1. CuPb2TeO6 [Fm-3m]: PBEsol mean atomic volume 13 Å3/atom
2. CaO3 [Pmm2]: PBEsol mean atomic volume 11 Å3/atom